gas-phase ion-pair formation e⁻ + CH2FCH=CH2 → C2H3⁺ + CH2F⁻ + e⁻, parent molecule: 3-fluoropropene; ωB97M-V//ωB97X-D3(BJ) (remark: not checked against measurements); thermochemical threshold at 0 K: 12.58 eV
the gas-phase dissociative ionization e⁻ + SiHMeCl → SiHMe⁺ + Cl + 2 e⁻; PBE0-D3(BJ)//ωB97X-D3(BJ) (remark: not checked against measurements); thermochemical threshold at 0 K: 12.10 eV
ion-pair production in the gas phase (e + Al(NCO)2 → Al(NCO)⁺ + NCO⁻ + e); B2GP-PLYP-D3(BJ)//ωB97X-D3(BJ) (remark: not checked against measurements); thermochemical threshold at 0 K: 8.78 eV
dissociative (e,2e) reaction of gas-phase AsO2Cl leading to neutral AsO2 and the Cl⁺ ion; PBE0-D3(BJ)//ωB97X-D3(BJ) (remark: not checked against measurements); thermochemical threshold at 0 K: 15.59 eV
electron-induced heterolytic cleavage (CF3)2CO → CF3C(O)CF2⁺ + F⁻ in the gas phase, parent molecule: hexafluoroacetone; r²SCAN-D4//ωB97X-D3(BJ) (remark: not checked against measurements); thermochemical threshold at 0 K: 10.90 eV
the gas-phase dissociative electron attachment e⁻ + PH2(OiPr) → PH(OiPr) + H⁻; r²SCAN-D4//ωB97X-D3(BJ) (remark: not checked against measurements); thermochemical threshold at 0 K: 2.43 eV
gas-phase dissociative electron attachment e⁻ + MeCHO → CH2CHO + H⁻, parent molecule: acetaldehyde; B2GP-PLYP-D3(BJ)//ωB97X-D3(BJ) (remark: not checked against measurements); thermochemical threshold at 0 K: 3.50 eV
gas-phase dissociative electron attachment e⁻ + AsH2(OEt) → AsH2⁻ + OEt; ωB97M-V//ωB97X-D3(BJ) (remark: not checked against measurements; a structure keeps a stray imaginary mode); thermochemical threshold at 0 K: 1.58 eV
gas-phase ion-pair formation e⁻ + SbEt3 → SbEt2⁻ + C2H5⁺ + e⁻; CCSD(T)//ωB97X-D3(BJ) (remark: not checked against measurements); thermochemical threshold at 0 K: 9.43 eV
the gas-phase dissociative electron attachment e⁻ + AlMe(SH) → AlMe + SH⁻; PBE0-D3(BJ)//ωB97X-D3(BJ) (remark: not checked against measurements); thermochemical threshold at 0 K: 0.52 eV
gas-phase ion-pair formation e⁻ + InH(NEtMe) → In(NEtMe)⁺ + H⁻ + e⁻; PBE0-D3(BJ)//ωB97X-D3(BJ) (remark: not checked against measurements); thermochemical threshold at 0 K: 7.16 eV
gas-phase dissociative ionization e⁻ + InEt → In + C2H5⁺ + 2 e⁻; r²SCAN-D4//ωB97X-D3(BJ) (remark: not checked against measurements); thermochemical threshold at 0 K: 10.01 eV
dissociative electron attachment to gas-phase Si(SH)3 producing Si(SH)2⁻ and SH; r²SCAN-D4//ωB97X-D3(BJ) (remark: not checked against measurements); thermochemical threshold at 0 K: 1.28 eV
dissociative electron attachment to gas-phase Mg(SH)2 producing Mg(SH)⁻ and SH; r²SCAN-D4//ωB97X-D3(BJ) (remark: not checked against measurements); thermochemical threshold at 0 K: 2.19 eV
the gas-phase ion-pair formation e⁻ + Me2S2 → CH3SSCH2⁺ (rearranged) + H⁻ + e⁻, parent molecule: dimethyl disulfide; B2GP-PLYP-D3(BJ)//ωB97X-D3(BJ) (remark: not checked against measurements); thermochemical threshold at 0 K: 10.25 eV
the gas-phase dissociative ionization e⁻ + LaS → La⁺ + S + 2 e⁻; r²SCAN-D4//ωB97X-D3(BJ) (remark: not checked against measurements; an atom's spin-orbit lowering may be too small); thermochemical threshold at 0 K: 11.24 eV
gas-phase dissociative ionization e⁻ + SnMe(OMe)2 → Sn(OMe)2 + CH3⁺ + 2 e⁻; ωB97M-V//ωB97X-D3(BJ) (remark: not checked against measurements); thermochemical threshold at 0 K: 10.52 eV
the gas-phase dissociative electron attachment e⁻ + GaBr3(NCMe) → GaBr3⁻ + MeCN, NCMe: acetonitrile; r²SCAN-D4//ωB97X-D3(BJ) (remark: not checked against measurements); thermochemical threshold at 0 K: -1.28 eV
gas-phase ion-pair formation e⁻ + Nb(NtBu)H2 → NbH2⁻ + NtBu⁺ (rearranged) + e⁻; PBE0-D3(BJ)//ωB97X-D3(BJ) (remark: not checked against measurements; the double hybrid and the other functionals disagree); thermochemical threshold at 0 K: 10.36 eV
electron-attachment-induced cleavage of vapor-phase CH2OH into neutral HCHO and the atomic hydrogen anion, parent molecule: hydroxymethyl radical; B2GP-PLYP-D3(BJ)//ωB97X-D3(BJ) (remark: not checked against measurements); thermochemical threshold at 0 K: 0.69 eV
the gas-phase dissociative electron attachment e⁻ + Ir(NH2) → Ir + NH2⁻; CCSD(T)//ωB97X-D3(BJ) (remark: not checked against measurements); thermochemical threshold at 0 K: 2.38 eV
gas-phase dissociative ionization e⁻ + SiHMe(OEt)2 → SiH(OEt)2⁺ + CH3 + 2 e⁻; CCSD(T)//ωB97X-D3(BJ) (remark: not checked against measurements); thermochemical threshold at 0 K: 10.20 eV
dissociative (e,2e) reaction of gas-phase AlClBr2 leading to neutral AlBr2 and the Cl⁺ ion; B2GP-PLYP-D3(BJ)//ωB97X-D3(BJ) (remark: not checked against measurements); thermochemical threshold at 0 K: 17.70 eV
gas-phase dissociative ionization e⁻ + Hf(NMe2)(OMe) → Hf(OMe) + NMe2⁺ + 2 e⁻; PBE0-D3(BJ)//ωB97X-D3(BJ) (remark: not checked against measurements; a ground state's spin is unsure; the ion is taken intact, though it has a lower isomer); thermochemical threshold at 0 K: 12.45 eV
dissociative (e,2e) reaction of gas-phase TaCl2 leading to neutral TaCl and the Cl⁺ ion; CCSD(T)//ωB97X-D3(BJ) (remark: not checked against measurements; includes a large, rough spin-orbit shift; a ground state's spin is unsure); thermochemical threshold at 0 K: 17.91 eV
dissociative (e,2e) reaction of gas-phase SbHCl leading to neutral SbH and the Cl⁺ ion; ωB97M-V//ωB97X-D3(BJ) (remark: not checked against measurements); thermochemical threshold at 0 K: 16.14 eV
electron-induced heterolytic cleavage IrClBr2 → IrClBr⁺ + Br⁻ in the gas phase; r²SCAN-D4//ωB97X-D3(BJ) (remark: not checked against measurements; a ground state's spin is unsure); thermochemical threshold at 0 K: 8.52 eV
gas-phase ion-pair formation e⁻ + MoCp(NH2)2 → MoCp(NH2)⁺ + NH2⁻ + e⁻; B2GP-PLYP-D3(BJ)//ωB97X-D3(BJ) (remark: not checked against measurements; a ground state's spin is unsure); thermochemical threshold at 0 K: 8.47 eV
gas-phase dissociative ionization e⁻ + Mo(CO)3(PMe3) → Mo(CO)2(PMe3)⁺ + CO + 2 e⁻; B2GP-PLYP-D3(BJ)//ωB97X-D3(BJ) (remark: not checked against measurements); thermochemical threshold at 0 K: 8.73 eV
the gas-phase ion-pair formation e⁻ + AsMe2(SMe) → AsMe2⁺ + SMe⁻ + e⁻; r²SCAN-D4//ωB97X-D3(BJ) (remark: not checked against measurements); thermochemical threshold at 0 K: 8.77 eV
dissociative (e,2e) reaction of gas-phase LaCl2(NCO) leading to neutral LaCl(NCO) and the Cl⁺ ion; CCSD(T)//ωB97X-D3(BJ) (remark: not checked against measurements); thermochemical threshold at 0 K: 18.19 eV
the gas-phase dissociative electron attachment e⁻ + SiH3(StBu) → SiH3⁻ + StBu; B2GP-PLYP-D3(BJ)//ωB97X-D3(BJ) (remark: not checked against measurements); thermochemical threshold at 0 K: 2.32 eV